First-principles data

## a-HfO2 with a surface OH coverage of 6.7 per nm², reaction [C4H9S]* + MoO2Cl2 → Cl* + [C4H9S]MoO2Cl at a full inhibitor layer of butanethiol (bound by BuSH + OH* → C4H9S* + H2O; 3.3 per nm²), surface cell area 1.19 nm², p = 10 Pa
transition-state theory on r2SCAN+rVV10 results
remark: not checked against measurements; from a constrained structure, not a true saddle; in the adsorbed product the ligand only bridges to the surface; one patch of a glass that a learned potential made; the constraint may raise the top; the products lie above the transition state; with estimated vibrations
decadic logarithm of the reverse reaction rate constant, k in s⁻¹, at 400 °C: 12.4

## a-SiO2 with a surface OH coverage of 4.1 per nm², reaction O-H* + AlCl3 → O-AlCl2* + HCl, surface cell area 1.45 nm², p = 10 Pa
transition-state theory on ωB97M-V//r2SCAN+rVV10 results
remark: r2SCAN+rVV10 missed its lab check on sticking probabilities; one patch of a glass that a learned potential made; the slab has a lower form
decadic logarithm of the reverse reaction rate constant, k in s⁻¹, at 250 °C: 11.3
log10 of the reaction probability per surface collision at 250 °C: 0.0

## bare W(110), reaction MoCl5 → MoCl4* + Cl* at a full inhibitor layer of p-toluidine (bound by toluidine → C7H8N* + ½ H2; 2.0 per nm²), 1.48 nm² cell, gas at 10 Pa
transition-state theory on optB88-vdW//r2SCAN+rVV10 results
remark: not checked against measurements; each molecule is taken to wait as the bound ion; the inhibitors move aside, over an unknown barrier; with estimated vibrations
decadic logarithm of the reverse reaction rate constant, k in s⁻¹, at 400 °C: 3.0

## a-Si3N4 slab terminated by NH2 (4.3 nm⁻²) and NH (4.3 nm⁻²), reaction N-H* + SiH3Cl → N-SiH3* + HCl, surface cell area 1.16 nm², p = 10 Pa
transition-state theory on ωB97M-V//r2SCAN+rVV10 results
remark: r2SCAN+rVV10 missed its lab check on sticking probabilities; its edge-sharing tetrahedra may be unusually reactive; one patch of a glass that a learned potential made; the adsorbed by-product has given its proton to another atom; the slab has a lower form
decadic logarithm of the reverse reaction rate constant, k in s⁻¹, at 250 °C: 6.4